| crystal | space group | case | lab value | theory | remark | formation energy per atom [eV atom⁻¹] |
|---|---|---|---|---|---|---|
| As₄O₂Se₃S | Cm | - | - | rev-vdW-DF2 | - | -0.47 |
| KLiPdCl₆ | P312 | - | - | LDA | - | -1.37 |
| BaNi3Zn2 | P6/mmm | - | - | OFR2 | doubtful: it includes the strain energy of another functional's geometry | -0.14 |
| tetragonal Ba₂MgSi₂O₇ | - | - | - | SevenNet-0 (machine-learned potential) | - | -3.01 |
| YFeAl₄ | Pmma | - | - | PET-OMat-S (machine-learned potential) | - | -0.45 |
| Rh2Ni | Pmmn | - | - | MACE-MPA-0 (machine-learned potential) | - | 0.04 |
| Rb₃K₂CuAs₂ | R3̄m | - | - | r2SCAN+D4+SOC | - | -0.42 |
| SrSnO₃ | R3̄c | - | - | PBEsol+D3(BJ) | doubtful: it includes the strain energy of another functional's geometry | -2.44 |
| MgPb₃S₄ | R3̄m | - | - | r2SCAN | - | -0.89 |
| SrPbScBiO₆ | R3 | - | - | SevenNet-l3i5+D3(BJ) (machine-learned potential) | - | -2.12 |
| SmRh2Ge2 | I4/mmm | - | - | r2SCAN | doubtful: it includes the strain energy of another functional's geometry | -0.92 |
| Cu₄Zn₂Si₂S₆TeSe | Pm | - | - | r2SCAN | doubtful: it includes the strain energy of another functional's geometry | -0.56 |
| ZrAuCu | I4mm | - | - | HSE06 | doubtful: it includes the strain energy of another functional's geometry | -0.38 |
| Al₂TeSe₄ | I4/m | - | - | r2SCAN | - | -0.73 |
| GaSBr | Pmn2₁ | free-standing 2D crystal, 1 monolayer | - | rVV10 | - | -0.87 |
| Hf₄IrRh₃As₄ | P4̄3m | - | - | r2SCAN | - | -1.08 |
| Hf₂Ta₃Nb₃C₈ | C2/m | - | - | BLYP | doubtful: it includes the strain energy of another functional's geometry | -0.78 |
| Ba8SnGe3P8 | P1 | - | - | r2SCAN | - | -1.03 |
| NbW₃S₇Se | Cm | free-standing 2D crystal, 1 monolayer | - | vdW-DF-C09 | doubtful: it includes the strain energy of another functional's geometry | -0.98 |
| PuCl₃ | P6₃/m | - | formation enthalpy -230 kcal/mol (298 K) | r2SCAN | doubtful: it includes the strain energy of another functional's geometry | -2.41 |
| Al₃In₂P₃Sb₂ | Imm2 | - | - | PET-OMat-S (machine-learned potential) | - | -0.29 |
| HfPt₄S₄Se₆ | C2/m | - | - | HSE06+D3(BJ) | doubtful: it includes the strain energy of another functional's geometry | -0.72 |
| Mg2CdHgSeTe3 | Pm | - | - | WC | doubtful: it includes the strain energy of another functional's geometry | -0.58 |
| KNaRu₂O₆ | C2/c | - | - | PBEsol | not the ground state | -1.20 |